Calculated properties

formula  system  method  remark  result
near-interface trivalent silicon (two Si back bonds, one O back bond), HfSiO4 on Si(001)  0.6 Å into the Si from interface 2, the lower (001) face of Si against HfSiO4, total charge 0, reaction: Si-Cl + H2O → Si-OH + HCl  r²SCAN+rVV10  one path at one site in one model; not checked against measurements  energy of the initial state with respect to a lone neutral passivated site and a free H2O molecule -1.18 eV; FS energy vs. lone neutral passivated center and H2O(g) 0.21 eV
non-crystalline Ga-Zn oxide of metal composition Ga:Zn = 5:1  Zn atom (bonded to 4 O; to 3 O without the defect; 2.54 Å from the defect) at interstitial H (charge -1; as a hydroxyl; nearest metals Ga at 2.4 Å, Zn at 2.5 Å, Zn at 2.5 Å, Ga at 2.6 Å and Ga at 2.7 Å)  DFT-r2SCAN  not checked against measurements; a learned potential made the glass; metals trap two of the electrons; includes a lasting rearrangement of the glass; without the cell's charged background, about 0.2 eV higher per unit of positive charge; with the core hole its sign may differ  initial-state Zn 1s binding energy relative to the average for zinc in the defect-free film 0.39 eV; Zn 1s binding energy shift without final-state effects, relative to the same atom in the absence of the defect 0.18 eV
baddeleyite (ZrO2)  Be replacing Zr, charge 0, atom: Zr with 7 O at 2.04 to 2.29 Å and 1 Be at 2.79 Å, 2.8 Å from the defect  DFT-r2SCAN  metastable, as the same atoms form a lower defect  ground-state Bader charge of Zr 2.65 e; change in Zr Bader charge relative to the perfect crystal -0.01 e
Si  substitutional Se paired with substitutional Te, lowest-energy configuration for each charge state  DFT-HSE06  -  minimum eigenvalue of the elastic dipole tensor P(q = +1), electron chemical potential at the VBM (positive for a defect that expands the host) 8.0 eV; intermediate principal value of the elastic dipole tensor (positive = expansive) for charge state +1, Fermi level at the VBM 8.0 eV; largest principal elastic dipole component, q = +1, Fermi level referenced to and set at the VBM (positive sign for lattice dilation) 15.2 eV
single adatom of Cu at a step of type A (square microfacet) on Mg(0001)  -  transition-state theory on PBEsol with r²SCAN+rVV10's prefactor  the same calculation in r2SCAN+rVV10 missed its lab check on barriers; the adatom is metastable, as it's lower once it enters or rearranges the surface  jump rate per path over the step edge to the lower terrace at 25 °C 3e+07 s⁻¹; jump rate per path over the step edge to the lower terrace at 100 °C 2.9e+08 s⁻¹; jump rate per path over the step edge to the lower terrace at 250 °C 3.9e+09 s⁻¹; jump rate per path over the step edge to the lower terrace at 400 °C 1.7e+10 s⁻¹
C-type (bixbyite) In2O3(111) without adsorbates  Cl atom (in Cl3Ti; bonded to Ti; one of 2 alike) of reacted TiCl4 (split into Cl3Ti (on In and O) and Cl (on In)), adsorbed at a surface density of 0.56 × 10¹⁴ per cm²  HSE06 ΔSCF on r²SCAN+rVV10 geometries  not checked against measurements; other products may be lower  Cl 2p3/2 XPS chemical shift referenced to the Cl atom bonded to Ti in the free TiCl4 molecule -2.54 eV
hafnon (HfSiO4)  P replacing Si paired with Y replacing Hf, charge -2, atom: O with 1 P at 1.57 Å, 1 Y at 2.25 Å and 1 Hf at 2.26 Å, 1.5 Å from the defect  DFT-r2SCAN  -  ground-state Bader charge of O -1.48 e; change in O Bader charge relative to the perfect crystal 0.00 e
non-crystalline In-Zn oxide of metal composition In:Zn = 5:1  O atom (bonded to 3 In and 1 Zn; 1.63 Å from the defect) at an O vacancy holding two H (charge 0; as two H on metals; the missing O was bonded to 3 In; nearest metals In at 1.8 Å, In at 2.2 Å, In at 2.3 Å, In at 3.1 Å and In at 3.3 Å)  LAK on r²SCAN geometries  such values missed their lab check; a learned potential made the glass; includes a lasting rearrangement of the glass  ¹⁷O quadrupole coupling constant (C_Q) -2.33 MHz
anti-aligned bilayer GeI2 under interlayer sliding (initial stacking AbC AcB, final stacking AbC BaC)  stacking listed bottom to top, anions in uppercase  DFT (LDA)  the same calculation in r2SCAN+rVV10 missed its lab check  domain wall width w_shear (FK model) 2.81 nm
non-crystalline Ga-Zn oxide of metal composition Ga:Zn = 1:1  O atom (bonded to 1 Ga and 3 Zn; 2.72 Å from the defect) at an O vacancy holding two H (charge 0; as two H on metals; the missing O was bonded to 2 Ga and 1 Zn; nearest metals Ga at 1.7 Å, Ga at 2.0 Å, Zn at 2.4 Å, Zn at 3.0 Å and Zn at 3.3 Å)  DFT-r2SCAN  not checked against measurements; a learned potential made the glass; with the core hole its sign may differ  initial-state O 1s binding energy relative to the average for oxygen in the defect-free film 0.35 eV; O 1s binding energy shift without final-state effects, relative to the same atom in the absence of the defect -0.04 eV
Si2H6 adsorbed on Rh(111) precovered with 1.3 hfac per nm²  1.57 nm² cell, hfac: hexafluoroacetylacetonate  rev-vdW-DF2  it may split as it lands  Bader charge on the adsorbate (net) 0.03 e; work-function difference between the surface with and without the adsorbate 0.00 eV; highest-frequency harmonic mode of the adsorbate 2168 cm-1
amorphous Al2O3 bearing 7.2 OH groups per square nanometer  surface O atom (bonded to 2 Al; 2.7 Å below the adsorbate-free surface's top heavy atom) beside reacted OH (turned into H2O (with H from the slab, on Al)), adsorbed at a surface density of 0.90 × 10¹⁴ per cm²  r²SCAN ΔSCF on r²SCAN+rVV10 geometries  its lab check passed, but had no case like this; one small patch, and a learned potential made the glass; the surface is metastable, as it has a lower form; other products may be lower; about the mean of a spin-split line  O 1s initial-state shift vs. the substrate line 1.21 eV